ScSnGe2 (space group Cmcm) by MVS -> density of electronic states g(E) within roughly 0.4 eV on either side of the Fermi level 0.437 states/eV per atom
KIrSe2(11-20) surface (space group R-3m), 11.6 Å thick film by PBEsol -> surface energy 0.84 J/m^2
CuGaSTe (space group Cc) by MACE-MPA-0 (machine-learned potential) -> V/N 23.5 A^3/atom
scheelite-type yttrium orthovanadate(101) surface, 4.6 Å thick film by r2SCAN+rVV10 -> theoretical bandgap 3.86 eV [experimental value: bulk YVO4 (I41/amd): band gap 3.5 eV]
full-Heusler MnCo2Si, Ta substituting for Mn, on 1 of 8 sublattice sites by PBEsol -> substitution energy E_sub 0.27 eV
TaRuP (space group Pnma), Ir substituting for Ru, on 1 of 8 sublattice sites by r2SCAN -> cell length a 6.306 Å, b-axis lattice constant 3.709 Å, c-axis lattice parameter 7.173 Å, average nearest-neighbor distance at the 4-coordinate dopant site 2.408 Å, per-atom volume change ΔV/V_0 0.192 %
AuAlS2 (space group R-3m), neutral Au vacancy, vs. pure elements, 64 atoms/cell by r2SCAN -> E_form 1.27 eV
Co2AgAl2 (space group R3m), neutral Co-on-Ag antisite, 35-atom cell, from the pure elements by r2SCAN -> E_form -0.02 eV
SrAg4Ge2(100) surface (space group Cmmm), 8.8 Å thick film by HISS (remark: doubtful: it includes the strain energy of another functional's geometry) -> surface energy 0.94 J/m^2
Ca3YAl8 (space group P3m1), neutral Ca vacancy (next to 12 Al, 3 Ca and 1 Y), vs. pure elements, 36 atoms/cell by MACE-MPA-0 (machine-learned potential) -> E_form 1.79 eV
Ta2O5 (space group Cmmm) by HSE06 -> theoretical largest gap near E_F 3.574 eV, theoretical energy gap between occupied and unoccupied states 3.574 eV [experimental value: Ta2O5 (phase not stated): band gap 3.85 eV (crystalline)]
Ti2NbCN2 (space group I4/mmm) by r2SCAN+D3(BJ)-ATM -> density of electronic states g(E) within roughly 0.2 eV on either side of the Fermi level 0.340 states/eV per atom